Simulation summary

CoGe2 in Cmce by r2SCAN → total magnetic moment per atom 0.00 μB/atom
Rb3Sb7 in R3 by r2SCAN+rVV10 → total magnetic moment per atom 0.00 μB/atom